Simulation summary

formula & space group & case & method & remark & result \\
\hline
extra Ru atom in organosilicate glass (SiCOH) with one methyl group to each Si & - & most stable site in each amorphous cell, cell-averaged & PBEsol on r²SCAN geometries & not checked against measurements; the glass is a bond-switching model & transition level above valence band (0/-1) 4.46 eV \\
orthorhombic Hf$_{0.5}$Zr$_{0.5}$O$_2$ film between (001)-oriented tungsten electrodes, with 6.0 extra oxygen atoms per square nanometer & - & W atom (bonded to 13 W at 2.68 to 3.38 Å; 1.6 Å into the electrode from the electrode's outer plane that the polarization points away from) in a stack & LAK ΔSCF on r²SCAN geometries & atoms' shifts narrowly missed their lab check; one small model of the interface; the stack has a lower, rebuilt form & core-level W 4f7/2 binding energy (from the Fermi level, calibrated to one measured line) 30.94 eV; core-level W 4f binding-energy shift (relative to the mean line inside the electrode) -0.10 eV \\
reaction Ir(acac)* → Ir* + acac* on Ir(211) & - & acac: acetylacetonate & harmonic transition-state theory on rev-vdW-DF2 & this method missed its lab check on barriers; the saddle is mainly another motion than the bond's breaking & log10 of the forward rate constant in s⁻¹ (200 °C) 6.4; log10 of the forward rate constant in s⁻¹ (300 °C) 7.6; log10 of the forward rate constant in s⁻¹ (400 °C) 8.4; log10 of the backward rate constant in s⁻¹ (300 °C, per site at unit coverages) 6.0 \\
amorphous In-Ga-Zn oxide (In:Ga:Zn = 4:2:3) & - & Ga atom (neighbours O at 1.80, 1.83 and 1.94 Å; H at 1.58 Å; nearest metal Zn at 2.93 Å; 1.58 Å from the defect) at an O vacancy holding two H (charge +2; as one H on metal and a hydroxyl; the missing O was bonded to 1 In, 1 Ga and 2 Zn; nearest metals Ga at 1.8 Å, Zn at 2.1 Å, In at 2.5 Å, Zn at 2.9 Å and Zn at 3.5 Å) & DFT-r2SCAN & such values missed their lab check; a learned potential made the glass & quadrupole coupling C_Q of ⁷¹Ga 24.7 MHz; field-gradient asymmetry η 0.33 \\
Ti-doped Σ3 (112)[1$\bar{1}$0] symmetric tilt grain boundary of fcc Al & - & solute coverage of one atom per 0.78 nm² & DFT-PBEsol & the same calculation in r2SCAN missed its lab check; may depend on the cell's size & segregation energy from a substitutional site in bulk Al (negative if bound) (most stable site) -0.12 eV \\
the gas-phase dissociation GaH2(NEtMe)⁺ → GaH2 + NEtMe⁺ (rearranged) & - & - & ωB97M-V//ωB97X-D3(BJ) & not checked against measurements & dissociation energy at 0 K 0.78 eV \\
polar orthorhombic HfO$_2$ (S.G. 29, Pca21), 1.56% O site vacancies, uncompensated & - & epitaxial (001) film, in-plane biaxial strain of +2%, Hf$_{32}$O$_{63}$ supercell & DFT (LDA) & not checked against measurements & mean static permittivity (at fixed strain) 23.2; static permittivity normal to the film (at fixed strain) 22.4; mean optical permittivity 5.37; static permittivity along the long axis a (at fixed strain) 20.7; static permittivity along b (at fixed strain) 26.4; static permittivity along the polar axis c (at fixed strain) 22.4 \\
hydroxylated α-Al$_2$O$_3$(0001) surface (15.3 bridging OH nm⁻²) & - & reaction O-AlMe(OiPr)* + H2O → O-Al(OH)(OiPr)* + CH4 (co-reactant's ligand exchange; following O-H* + AlMe2(OiPr) → O-AlMe(OiPr)* + CH4; the grafted Al is bonded to one O and one OH of the surface), slab model with a 1.37 nm² lateral cell & ωB97M-V//r²SCAN+rVV10 & not checked against measurements & adsorption energy before reaction (negative if bound) -0.78 eV; reaction energy (from the separated reactants to the separated products) -1.50 eV; reaction energy (from the separated reactants to the adsorbed products, before desorption) -1.75 eV; desorption energy of the gaseous product 0.24 eV \\
isolated neutral Na–Zn atom pair & - & zero of energy at infinitely separated atoms, lowest electronic state obtained & scalar-relativistic LDA & not checked against measurements & interaction energy (1 Å apart) 52.41 eV; interaction energy (1.1 Å apart) 33.09 eV; interaction energy (1.2 Å apart) 21.63 eV; interaction energy (1.3 Å apart) 14.66 eV; interaction energy (1.4 Å apart) 10.28 eV; interaction energy (1.5 Å apart) 7.328 eV \\
Al2NiSc & Cmcm & - & DFT-r2SCAN & not checked against measurements & electron-phonon coupling constant λ 0.252; transport electron-phonon coupling constant λ_tr (along a) 0.252; transport electron-phonon coupling constant λ_tr (along b) 0.324; transport electron-phonon coupling constant λ_tr (along c) 0.227; logarithmic average phonon energy ω_log 23.0 meV \\
a-SiO$_2$ with a surface OH coverage of 4.1 per nm² & - & tricarbonyl(trimethylenemethane)ruthenium adsorbed on a full inhibitor layer of 2,2,6,6-tetramethyl-3,5-heptanedione (enol) (bound by Hthd + OH* → C11H19O2* + H2O; 1.4 per nm²), less one molecule per cell,, 1.45 nm² of surface per supercell & transition-state theory on rev-vdW-DF2//r²SCAN+rVV10 & not checked against measurements; one patch of a glass that a learned potential made; the slab has a lower form; with estimated vibrations & Arrhenius activation energy of molecular desorption (250 °C) 0.58 eV; log10 of the rate constant of molecular desorption in s⁻¹ (150 °C) 10.6; log10 of the rate constant of molecular desorption in s⁻¹ (250 °C) 12.0; log10 of the rate constant of molecular desorption in s⁻¹ (350 °C) 12.8 \\
ZrCp(NMe2)3 adsorbed on TiN(111), with a full layer of O in the places of the next N & - & molecular adsorbate, areal density 0.68 nm⁻² & r²SCAN+rVV10 & not checked against measurements; an idealized termination; a bond of the surface opens & adsorption energy (negative if bound) -2.11 eV \\
a-Si$_3$N$_4$ with an areal density of 4.3 per nm² for NH$_2$ and 4.3 per nm² for NH & - & reaction RuO4 → RuO4* (in which the surface's Si-N bond parts) at a full inhibitor layer of methanesulfonic acid (bound by MeSO3H + NH2* → CH3SO3* + NH3; 3.4 per nm²), surface cell area 1.16 nm², p = 10 Pa & transition-state theory on rev-vdW-DF2//r²SCAN+rVV10 & not checked against measurements; a structure isn't fully relaxed; from a constrained structure, not a true saddle; its edge-sharing tetrahedra may be unusually reactive; its electronic state is in doubt; one patch of a glass that a learned potential made; other bonds change too; the slab has a lower form; with estimated vibrations & log10 of the rate constant of the reaction from the adsorbed state in s⁻¹ (250 °C) -42.4 \\
one oxygen atom incorporated on the aluminum sublattice of RhAl at 2.2 Å below the Al/Rh-terminated (110) face & - & optimized geometry has O off its nominal site & r²SCAN+rVV10 on rescaled rev-vdW-DF2 geometries & the same calculation in rev-vdW-DF2 missed its lab check on pure metals; metastable, as the impurity lies over 1 eV lower away from the site & substitution energy (O taken from gaseous H2O minus H2, Al returned to solid Al) 5.84 eV; segregation energy (from the like site 4.3 Å deep, negative if this site is favored) 0.31 eV \\
oxidation of the Si–Si bond in the silicon cluster model SiH$_2$(SiH$_3$)-SiH$_3$ by ClO⁻ in aqueous solution & - & 3 additional H2O treated explicitly, etchant at 1 mol dm⁻³, oxidation in one elementary step as an alternative to the lowest route found & r²SCAN-D4/SMD//B3LYP-D4 & this method missed its lab check & Gibbs energy barrier at 25 °C (largest rise from the reactants or any minimum reached first) 39.8 kJ/mol \\
a-InGaO (In:Ga = 3:1) & - & O atom (bonded to 3 In and 1 Ga at 1.82 to 2.48 Å), non-defective cell, melt-quench realization 4 & DFT-r2SCAN & such values missed their lab check; a learned potential made the glass & quadrupole coupling C_Q of ¹⁷O -3.43 MHz; field-gradient asymmetry η 0.81 \\